Computed values

Formula; Symmetry; Case; Theory; Remark; Result
tetragonal strontium titanium oxide; -; osmium at the titanium position (Os_{Ti}), charge +3, spin 1/2, about C1 symmetry, nucleus: Sr with 12 O at 2.67 to 2.89 Å, 3.45 Å from the atom with the most spin, mean of 2 alike; r2SCAN on HSE06 geometries; some of the distortion may be the host's own; "⁸⁷Sr QCC (eQV_zz/h) 17.5 MHz; Voronoi spin population of the atom 0.001 electrons"
m-zirconium oxide; -; strontium at the zirconium position (Sr_{Zr}), charge -1, spin 1/2, about C1 symmetry, nucleus: Sr with 7 O at 2.29 to 2.49 Å, part of the defect, 2.38 Å from the atom with the most spin; HSE06 hybrid DFT; "this charge is never the stable one; the sign means little, as η is near 1"; "⁸⁷Sr QCC (eQV_zz/h) 71.5 MHz; η_EFG 0.90"
hexagonal La2O3; P-3m1; Sr on La's site next to a vacancy of O, charge 0, spin 1/2, on the O site with 6 La at a mean 2.73 Å, about Cs symmetry, nucleus: Sr with 6 O at 2.38 to 2.87 Å, part of the defect, 5.65 Å from the atom with the most spin; HSE06 hybrid DFT; -; "⁸⁷Sr QCC (eQV_zz/h) 52.2 MHz; η_EFG 0.05; Voronoi spin population of the atom 0.109 electrons; local s-channel spin population (PAW-sphere projection) 0.010 electrons; net p-electron spin within the atom's projector augmented-wave sphere 0.005 electrons; d contribution to the site's PAW-sphere spin magnetisation 0.013 electrons"
m-hafnium dioxide; -; pair made of strontium at the hafnium position and a missing oxygen atom (Sr_{Hf}–v_{O}), charge -1, spin 1/2, on the O site with 3 Hf at a mean 2.08 Å, about C1 symmetry, nucleus: Sr with 6 O at 2.27 to 2.54 Å, part of the defect, 3.74 Å from the atom with the most spin; HSE06 hybrid DFT; -; "⁸⁷Sr QCC (eQV_zz/h) 98.1 MHz; η_EFG 0.83; Voronoi spin population of the atom 0.160 electrons; local s-channel spin population (PAW-sphere projection) 0.034 electrons; net p-electron spin within the atom's projector augmented-wave sphere 0.011 electrons; d contribution to the site's PAW-sphere spin magnetisation 0.037 electrons"
ordered Hf0.5Zr0.5O2; #7; pair made of strontium at the hafnium position and interstitial hydrogen (Sr_{Hf}–H_{i}), polar orthorhombic phase, Hf and Zr in alternate (001) planes, charge 0, spin 1/2, about C1 symmetry, nucleus: Sr with 8 O at 2.30 to 3.03 Å and 1 H at 2.81 Å, part of the defect, 2.32 Å from the atom with the most spin; DD-PBE0 on HSE06 geometries; this charge is never the stable one; "⁸⁷Sr QCC (eQV_zz/h) -48.2 MHz; Voronoi spin population of the atom 0.022 electrons"